Calculated properties

[rev-vdW-DF2] reaction Ir(EtCp)(cod)* + H* → Ir(cod)* + EtCpH* on Ir(211) precovered with 5.5 H per nm², 1.82 nm² cell, EtCpH: 1-ethylcyclopentadiene, cod: 1,5-cyclooctadiene (remark: this method missed its lab check on clean surfaces' barriers; an adsorbate's ring lies on the surface, and has nearly left its metal; the barrier may be far too high, as the path may not begin at the reactant's lowest pose; the barrier may be too low, as DFT didn't follow the whole path; only an estimate, as no saddle converged): E_a relative to separately adsorbed reactants = 2.63 eV
[hybrid DFT (HSE06)] cubic Y2O3 (space group Ia-3), Al on Y's site next to Zr on Y's site, charge 0, spin 1/2, on the Y site with 6 O at a mean 2.28 Å and the Y site with 6 O at a mean 2.28 Å, about C1 symmetry, nucleus: Y with 6 O at 2.24 to 2.42 Å, with the most spin (remark: hardly checked against measurements for such a metal; the orbital term is left out, and may be large; the isotropic part lacks core polarization): smallest-magnitude principal value of the ⁸⁹Y hyperfine tensor = -45.0 MHz, ⁸⁹Y principal hyperfine coupling constant (intermediate in magnitude) = -46.5 MHz, yttrium-89 principal hyperfine coupling of greatest magnitude = -58.7 MHz
[collision theory for hard spheres 5 Å across] the gas-phase oxidative addition IrCp + HI → IrHCpI (remark: not checked against measurements; no saddle was found, and the real rate may be far lower; needs a change of spin, so may be far slower; may be far slower at low pressure): log10 of the upper-bound rate coefficient in cm³/(molecule·s) at the high-pressure limit (HPL) for the singlet route at 100 °C = -9.6, log10 of the upper-bound rate coefficient in cm³/(molecule·s) at the high-pressure limit (HPL) for the singlet route at 200 °C = -9.6, log10 of the upper-bound rate coefficient in cm³/(molecule·s) at the high-pressure limit (HPL) for the singlet route at 300 °C = -9.5, log10 of the upper-bound rate coefficient in cm³/(molecule·s) at the high-pressure limit (HPL) for the singlet route at 400 °C = -9.5
[DFT (r2SCAN)] amorphous 2:1:1 indium-gallium-zinc oxide, In atom (bonded to 7 O; 3.72 Å from the defect) at an O vacancy holding one H (charge -1; as H on metal; the missing O was bonded to 1 In and 2 Ga; nearest metals Ga at 1.9 Å, Ga at 2.0 Å, In at 2.3 Å, In at 3.0 Å and Zn at 3.5 Å) (remark: not checked against measurements; a learned potential made the glass; it may ionize in a larger cell; metals trap two of the electrons, and in HSE06 such forms are almost never as stable as charge +1; without the cell's charged background, about 0.2 eV higher per unit of positive charge; with the core hole its sign may differ): initial-state chemical shift of the In 1s binding energy from its mean in the defect-free film = 0.12 eV, initial-state chemical shift of the In 1s XPS binding energy from the same atom's defect-free value = -0.02 eV
[RPBE on PBEsol geometries] Ta (space group Im-3m), substitutional Ni on the Ta site at the 1/2⟨111⟩ screw dislocation, b = 1/2⟨111⟩, line direction ⟨111⟩, defect spacing of 8.5 Å along the line (remark: the same calculation in r2SCAN missed its lab check): defect–dislocation interaction energy, with attraction counted as positive = 0.15 eV
[r2SCAN-D4//ωB97X-D3(BJ)] product complex of the gas-phase protolysis RhCp(CO)2 + CH3SH → Rh(CH3S)(CO)2 + CpH, calculated as a singlet (remark: not checked against measurements): enthalpy relative to the separated reactants at 298 K = 6.2 kJ/mol
[HSE06 on r2SCAN geometries] InP (space group F-43m), PKA on the P sublattice, one simulation of a primary knock-on atom with 4 bonds to indium, 0 K cell of 144 atoms, launched with 17.2 eV roughly 3° off [-1-1-1] and 3° from head-on toward a bonded neighbor, launch line passing 0.1 Å from the indium atom 2.5 Å ahead (remark: not checked against measurements; may be off, as a trajectory didn't conserve energy well): trajectory's peak potential energy above that of the defect-free crystal = 15.13 eV
[r2SCAN+rVV10] glassy GeS2, reaction Ge-S + H2S → Ge-SH + H-S of one molecule with one Ge-S bond, post-reaction structure for one scissile bond (2.15 Å, chosen for a low TS), attacked Ge center bound to 3 S, leaving-group S to 2 Ge at 105° to the scissile bond (remark: a learned potential made the glass; the attacked bond doesn't fully break): interatomic distance from the attacked Ge center to the leaving-group S = 2.40 Å, Ge–S distance (attacked atom to the molecule's S) = 2.18 Å, d(S_molecule–H_transferred) = 3.17 Å, distance between the leaving-group sulfur and the transferring hydrogen = 1.36 Å
[r2SCAN on HSE06 geometries] Si, substitutional tin dopant adjacent to a substitutional platinum dopant (SnSi–PtSi), charge -1, spin 1/2, about C1 symmetry, nucleus: Pt with 3 Si at 2.31 Å and 1 Sn at 2.56 Å, part of the defect and with the most spin (remark: sensitive to the k-mesh): net spin within the atom's Voronoi cell = 0.211 electrons
[r2SCAN + T-matrix and Boltzmann transport] GaSb, antimony-site chlorine (ClSb), [defect] = 1×10²⁰ cm⁻³, q = +2, ignoring scattering from mobile carriers (remark: this method missed its lab check on dopants that give free carriers; the defect's scattering is probably a little low; rough, as an atom is too loosely held to be harmonic): LTC at 300 K with a 20 nm boundary MFP = 3.05 W m⁻¹ K⁻¹, LTC at 300 K with a 100 nm boundary MFP = 4.86 W m⁻¹ K⁻¹, LTC at 300 K with a 1000 nm boundary MFP = 6.51 W m⁻¹ K⁻¹
[BEEF-vdW on rescaled rev-vdW-DF2 geometries] one tin atom incorporated substitutionally on the silicon sublattice of tetragonal MoSi2 at 2.3 Å below the Mo/Si-terminated (110) surface (remark: the same calculation in rev-vdW-DF2 missed its lab check on pure metals): E_sub (Sn replacing Si, solid α-Sn and solid Si references) = 2.28 eV, segregation energy relative to the equivalent site 4.5 Å below the surface (negative if this site is favored) = 0.08 eV
[RPBE on r2SCAN geometries] (0001) face of α-quartz SiO2 bearing 9.7 geminal Si–OH per nm², after 5.6 HCl per nm² were added, one impact of a neutral 25 eV Ar atom, incidence normal to the surface, impact site 0.1 Å from the uppermost Si atom, passing 1.22 Å from Cl sitting 0.6 Å above the top and 0.10 Å from Si sitting 1.1 Å below the top, target at 0 K, taken at the strongest force on the projectile (remark: not checked against measurements; one trajectory, not a mean): PE vs. resting slab + distant projectile = 7.79 eV
[hybrid DFT (HSE06)] ordered In0.5Al0.5P (space group P-4m2), aluminum-site cerium (CeAl): d_NN(Ce–P) at q = 0 = 2.75 Å, Ce off-site displacement, q = 0 = 0.03 Å
[PBEsol on r2SCAN+rVV10 geometries] substrate-free Hf0.5Zr0.5O2 film 8 cation layers thick, cut parallel to the (112) plane of the tetragonal P42/nmc crystal, 3.6 × 3.6 × 5.2 Å cell setting, Hf/Zr ordered in alternate layers, substitutional NH on 3 O site(s) per 37 Å² of each surface (remark: not checked against measurements; it may have no barrier to the lower form; only metastable): surface formation energy (mean of both faces, relative to the crystal and free NH3 and H2O at 0 K) = 2.63 J m-2, E_rel w.r.t. bulk monoclinic P21/c, NH3(g) and H2O(g) at 0 K = 857.8 meV per cation
[harmonic transition-state theory on rev-vdW-DF2] surface reaction Al(CH3)2(ads) + RuCl2(CO)3(ads) → Al(CH3)2Cl(ads) + RuCl(CO)3(ads) on Al/Ru-terminated RuAl(110) (remark: this method missed its lab check on barriers; the saddle is only one stage's, and another may be higher; the barrier may be too low, as DFT didn't follow the whole path; the barrier may be far too high, as the path may not begin at the reactant's lowest pose; DFT didn't follow the whole path): base-10 logarithm of the per-site forward rate constant in s⁻¹ at 200 °C and unit coverages = -14.0, base-10 logarithm of the per-site forward rate constant in s⁻¹ at 300 °C and unit coverages = -9.6, base-10 logarithm of the per-site forward rate constant in s⁻¹ at 400 °C and unit coverages = -6.6, 300 °C reverse rate constant per site at unit coverages, log10(k/s⁻¹) = -14.5
[hybrid DFT (HSE06)] Ti on Si's site near the interface of SiO2 on the polar faces of 4H-SiC, 1.3 Å into the 4H-SiC from interface 2, the C face, (000-1), of 4H-SiC against SiO2, at a site bonded to 4 C (remark: one site in one model; a metastable level): 0/-1 CTL referenced to the 4H-SiC VBM = 3.01 eV, 0/-1 transition level below the CBM of 4H-SiC = 0.12 eV, (0/-1) charge transition level above the VBM of amorphous SiO2 = 5.38 eV, thermodynamic transition level (0/-1), energy below the conduction band minimum of amorphous SiO2 = 2.09 eV